Simulation summary

Within hybrid DFT (HSE06), monoclinic Sr₂AlNbO₆ (C2/m, #12) is found to have a computed smallest direct gap of 4.586 eV.

Within DFT-PBEsol, rhombohedral KHBr₂ (R-3m, #166) is found to have a Debye temperature from elastic constants of 83.88 K.

Within DFT-PBEsol, tetragonal Pd₃Co₃Pt₂Ni₂ (P4mm, #99) (at the lattice parameters of Fe₃Co₃Pt₂Ni₂) is found to have a computed VBM–CBM gap of 0.00 eV.

cubic Pt₇Pd (Fm-3m, #225) ((001) plane strained biaxially by +0.75%) was studied in hybrid DFT (HSE06), where its DOS near EF (about ±0.2 eV) equals 0.981 states/eV per atom.

hexagonal Bi₂Si₃O₉ (P6₃/m, #176) (+2.4% uniaxial deformation along [1-100], cell otherwise fixed) was studied in M11, where its computed smallest direct gap equals 10.70 eV.

monoclinic Fe₅Ga (C2/m, #12) (spin-restricted) was studied in DFT (r2SCAN), where its DOS near EF (about ±0.2 eV) equals 1.414 states/eV per atom and its total energy with respect to the ferromagnetically initialised solution equals 831.9 meV per Fe atom.

orthorhombic WRu (Imma, #74) was studied in vdW-DF-cx (remark: doubtful: it includes the strain energy of another functional's geometry), where its ΔEf equals 0.25 eV atom⁻¹.

rhombohedral ScBiO₂ (R-3m, #166) was studied in MACE-MPA-0 (machine-learned potential), where its min. optical phonon freq. at Γ (imag. as negative) equals 71.74 cm⁻¹.

tetragonal CdZn₃O₄ (P-4m2, #115) ((001) plane strained biaxially by -0.75%) was studied in DFT-PBEsol, where its E(ε) − E(0) equals 0.391 meV atom⁻¹ and its mean in-plane stress (negative in compression) equals -0.615 GPa.

zinc-blende SiSn was studied in DFT (LDA), where its ΔEf equals 0.14 eV atom⁻¹.

Within hybrid DFT (HSE06), trigonal SrSbAsO₆ (P-31c, #163) is found to have an absorption edge at α = 10 μm⁻¹ of 5.924 eV, a reflectivity at 589 nm of 7.935 %, a real refractive index (589 nm) of 1.784, a 589 nm extinction coefficient of 0.000, a real refractive index (193 nm) of 2.158 and a 193 nm extinction coefficient of 0.293.

trigonal UBi₂O₆ (P-3m1, #164) ((0001) plane strained biaxially by +1%) was studied in HISS, where its computed smallest direct gap equals 3.775 eV and its orientationally averaged effective hole mass (harmonic average) equals 1.321 m_e.